Formula & Space group & Method & Remark & Formation energy per atom [eV atom⁻¹] \\
\hline
MgSe$_{2}$Zn & P3m1 & r²SCAN+D3(BJ) & - & -1.13 \\
B$_{4}$Fe$_{3}$Ni & Imm2 & MACE-MPA-0 (machine-learned potential) & - & -0.32 \\
MoTe$_{8}$W$_{3}$ & Pm & MS2 & doubtful: it includes the strain energy of another functional's geometry & -0.17 \\
MoS$_{2}$Te$_{2}$W & P$\bar{6}$m2 & GGA-PBEsol & doubtful: it includes the strain energy of another functional's geometry & -0.43 \\
AsI$_{2}$NaSr$_{2}$ & P$\bar{6}$m2 & PET-MAD-S 1.6 (machine-learned potential) & - & -1.61 \\
CoFeLa$_{2}$Si$_{2}$ & P$\bar{4}$m2 & GGA-PBEsol & - & -0.68 \\
Al$_{2}$O$_{5}$Zn$_{2}$ & P6$_{3}$/mmc & SevenNet-l3i5 (machine-learned potential) & - & -2.24 \\
MgCd3O4 & Pm-3m & GGA-PBE & - & -1.35 \\
Co$_{6}$RuW & P$\bar{6}$m2 & GGA-PBEsol & - & -0.01 \\
F$_{4}$LiSc & R$\bar{3}$m & SevenNet-0 (machine-learned potential) & - & -3.48 \\
Co$_{2}$Si$_{2}$TaTi & P2$_{1}$/m & GGA-PBEsol & doubtful: it includes the strain energy of another functional's geometry & -0.83 \\
NbMoS4 & Pm & optB88-vdW & - & -1.17 \\